{"formula": "the reaction Hf(MeCp)(NH)* → Hf(MeCp)* + NH* on Hf/N-terminated HfN(100)", "xc": "rev-vdW-DF2", "r(Hf···N) of the scissile bond in the transition structure [Å]": 3.21, "magnitude of the imaginary frequency at the transition state in the rigid-slab approximation [cm-1]": 82, "net Bader charge on the adsorbate in the activated complex [e]": -0.70, "ZPE correction to E_a,fwd [eV]": 0.00}